First-principles data

rock salt lead sulfide(001) surface (Fm-3m), 11.7 Å thick film by DFT (LDA) => surface energy 0.30 J/m²
PtNiSi<sub>2</sub>(010) surface (Pmc2<sub>1</sub>), 5.8 Å thick film by PET-OMat-S (machine-learned potential) => surface energy 1.83 J/m²